First-principles data

formula & case & functional & remark & energy difference from the monoclinic phase, E − E$_{monoclinic}$ [meV per formula unit] \\
\hline
(Al, V)-codoped t-ZrO$_{2}$ (P42/nmc) with dopants on 6.25% and 6.25% of cation sites, respectively & stress-free, one quasi-random Zr28Al2V2O64 cell & LDA & the same calculation in r2SCAN+rVV10 missed its lab check; the tetragonal cell is distorted, and is tetragonal only on average & -10.6 \\
Si,Sn co-doped antipolar orthorhombic Pbca ZrO$_{2}$ with 6.25% Si and 6.25% Sn on the cation sites & stress-free, one quasi-random Zr28Si2Sn2O64 cell & HSE06 on r2SCAN+rVV10 geometries & not checked against measurements; the monoclinic phase is strongly distorted; a more distorted form of the stress-free monoclinic phase is lower & 86.4 \\